DFT results

At the PBE level, a neutral P-on-Cu antisite in CuP2 (P21/c) (24-atom cell) shows a mean outward shift of the defect site's first shell of neighbours of 0.118 Å and a largest shift of a host atom of 0.302 Å.
At the PBEsol level, a (110)-oriented surface of SnSSe (I41md) (d_slab = 5.3 Å) shows a surface energy of 0.3 J/m².
At the revTPSS level, Ag3In (Cmmm) (at a (110) biaxial strain of +0.5%) shows a density of states within about 0.4 eV of the Fermi level of 0.287 states/eV per atom.
At the PBEsol level, a 2D form of TiSSe (P3m1) (4 monolayers) (remark: doubtful) shows a work function of 5.6 eV.